Simulation summary

α-cristobalite SiO2(101) with a single-silanol density of 4.9 nm⁻², band of the rock of CH3 bonded to Si (mixed with the antisymmetric Si-C stretch of CH3 bonded to Si; the 2nd highest in wavenumber of 3 such; 2 modes per cell) at the reacting site before the step O-SiMe3* + SiH2(NEt2)2 → O-SiH2(NEt2)* + SiMe3(NEt2) (earlier: SiMe3(NMe2) binds at O-H and loses NMe2 as HNMe2), lateral cell size 1.6 nm² by PBEsol (remark: not checked against measurements) => IR intensity per cell from the dynamic dipole normal to the surface 0.1 km/mol